First-principles data

low-density amorphous structure of InGaZnO4 at 5.53 grams per cubic centimetre, Ga atom (neighbours O at 1.83, 1.84, 1.86 and 1.90 Å; nearest metal Zn at 3.02 Å; 4.4 Å from the defect) at an O vacancy (charge +1; the missing O was bonded to 2 Ga and 2 Zn; nearest metals Zn at 1.8 Å, Ga at 2.1 Å, Ga at 2.4 Å, Zn at 2.6 Å and Ga at 3.1 Å) / LAK on r2SCAN geometries (remark: a learned potential made the glass; this form is never the stable one in HSE06) / s-projected atomic spin population (PAW sphere): 0.002 electrons / p-orbital spin population in the atom's PAW sphere: 0.003 electrons / d contribution to the atomic spin moment inside the PAW sphere: 0.001 electrons